Simulation summary

Formula	Case	Theory	Remark	Ea,overall incl. desorption (largest energy increase from any state to a later one) [eV]
hydroxylated (010) surface of β-Ga2O3 with terminal and bridging OH densities of 5.8 and 5.8 nm⁻², respectively	reaction O-GaEt2* + OH → O-GaEt(OH)* + Et (ligand's substitution by a radical; following O-H* + GaEt3 → O-GaEt2* + C2H6; the grafted Ga is bonded to one O and one OH of the surface), 1.37 nm² simulation cell	ωB97M-V//r2SCAN+rVV10	not checked against measurements; no saddle was found; the path ends above the lowest product, and the step's own rise may be far lower	0.36